- LaTiSi (space group P4/nmm): DFT-HSE06 theoretical band-gap energy 0.00 eV
- C2Hf3S2Zr (space group P3m1, No. 156): DFT-r2SCAN theoretical band-gap energy 0.00 eV